| formula | space group | case | functional | remark | substitution energy [eV] |
|---|---|---|---|---|---|
| Ga₈P₂As₅Sb | Pm, #6 | substitutional Si on the Ga site (SiGa) (site 5 of 8), 1 in 16 | DFT-HSE06 | doubtful: it includes the strain energy of another functional's geometry | 1.69 |
| FeCuGe4 | Fmmm | Mo substituting for Fe, 1 in 4 | DFT-PBEsol | - | 0.81 |
| CaTi₂O₄ | Cmcm, #63 | substitutional Sn on the Ti site (SnTi), 1 in 12 | DFT-HSE06 | - | 5.69 |
| kesterite-type copper zinc tin sulfide | - | substitutional Sc on the Sn site (ScSn), 1 in 4 | DFT-PBEsol | - | -2.74 |
| La₃Cu₃Bi₄ | I4̄3d, #220 | substitutional As on the Bi site (AsBi), 1 in 16 | DFT-PBEsol | - | -0.30 |
| Ge₇S₃SeTe₃ | P1, #1 | substitutional C on the Ge site (CGe) (site 3 of 7), 1 in 14 | WC | doubtful: it includes the strain energy of another functional's geometry | 4.14 |
| In₂Al₄P₃As₃ | P3m1, #156 | substitutional Ge on the In site (GeIn) (next to 3 As and 1 P), 1 in 8 | DFT-r2SCAN | - | 1.26 |
| zircon-type lutetium vanadate | - | substitutional Cd on the vanadium site (Cd_V), 1 in 6 | SOGGA11 | doubtful: it includes the strain energy of another functional's geometry | 12.08 |
| Zr₃Ti₃GaSb₂ | P6̄2m, #189 | substitutional Bi on the Sb site (BiSb), 1 in 6 | optB88-vdW | doubtful: it includes the strain energy of another functional's geometry | 1.01 |
| lead disulfide | Pa3̄, #205 | substitutional In on the Pb site (InPb), 1 in 16 | DFT-HSE06 | doubtful: it includes the strain energy of another functional's geometry | 0.60 |
| CaRuBN | P4/nmm, #129 | substitutional O on the N site (ON), 1 in 8 | DFT-HSE06 | - | -3.50 |
| rock-salt SnTe | Fm-3m | S substituting for Te, 1 in 16 | DFT-r2SCAN | doubtful: the cells may differ in a second way, such as a distortion that only some of them made, so their differences needn't come from the stated change | -0.19 |
| Sr₂CoZnO₂Se₂ | Cm, #8 | substitutional S on the O site (SO) (next to 1 Zn), 1 in 8 | r2SCAN+rVV10 | - | 2.33 |
| Mg3Pt3Al2 | P63/mcm | Pb substituting for Mg, 1 in 12 | SCAN+rVV10 | doubtful: it includes the strain energy of another functional's geometry | 1.25 |
| Zr₂ZnAl | I4/mmm, #139 | substitutional Ga on the Al site (GaAl), 1 in 8 | DFT-PBEsol | - | -0.33 |
| SrSnGeO₅ | C2/c, #15 | substitutional In on the Ge site (InGe), 1 in 4 | DFT-HSE06 | - | 4.06 |
| Al₃P₂Sb | I4̄m2, #119 | substitutional Si on the Al site (SiAl) (next to 2 P and 2 Sb), 1 in 15 | DFT-r2SCAN | - | 1.95 |
| NaLaOsH₆ | F4̄3m, #216 | substitutional Ba on the Na site (BaNa), 1 in 8 | MS-PBEl | doubtful: it includes the strain energy of another functional's geometry | 1.05 |
| ordered Sc₀.₆₂₅Al₀.₃₇₅N | P4̄, #81 | substitutional P on the N site (PN) (next to 2 Al and 2 Sc), 1 in 16 | MACE-MPA-0+D3(BJ) (machine-learned potential) | - | 2.48 |
| ScRhPtSn | I4̄m2, #119 | substitutional Ag on the Rh site (AgRh), 1 in 8 | r2SCAN+rVV10 | - | 1.51 |
| pyrochlore-type indium pyrosilicate | - | substitutional Ga on the In site (GaIn), 1 in 8 | DFT-r2SCAN | - | -0.26 |
| BaPbZr2O6 | Cm | S substituting for O (site 4 of 4), 1 in 18 | DFT-PBEsol | - | 3.55 |
| Ba5Nb4O15 | P-3m1 | Cd substituting for Nb (3-fold site), 1 in 4 | AM05 | doubtful: it includes the strain energy of another functional's geometry | 11.09 |
| Hf₃ZrS₇Te | P3m1, #156 | substitutional Y on the Zr site (YZr), 1 in 4 | rVV10 | - | -0.36 |
| In₇GaAsSb₇ | Cm, #8 | substitutional Te on the Sb site (TeSb) (site 1 of 7), 1 in 21 | DFT-HSE06 | doubtful | 0.09 |
| cerium disilicide | I4₁/amd, #141 | substitutional Ge on the Si site (GeSi), 1 in 20 | DFT-HSE06 | doubtful: it includes the strain energy of another functional's geometry | 0.21 |
| SrHfO3 | Cmcm | Ca substituting for Sr (4-fold site), 1 in 8 | SOGGA11 | - | 0.11 |
| L12 Fe₃Pt | Pm3̄m, #221 | substitutional Ge on the Fe site (GeFe), 1 in 24 | DFT-PBEsol | - | -0.76 |
| ordered InP₀.₃₇₅As₀.₆₂₅ | Cm, #8 | substitutional Pb on the In site (PbIn) (site 6 of 6), 1 in 16 | DFT-r2SCAN | - | 1.43 |
| Ti₅Ta | P6̄2m, #189 | substitutional vanadium on the Ta site, 1 in 6 | DFT-r2SCAN | - | 0.15 |
| hafnium trisulphide | P2₁/m, #11 | substitutional Al on the Hf site (AlHf), 1 in 8 | HSE06+D3(BJ) | doubtful: it includes the strain energy of another functional's geometry | 4.28 |
| SrIr2Zn | R-3m | Ni substituting for Ir, 1 in 16 | DFT-r2SCAN | - | 0.09 |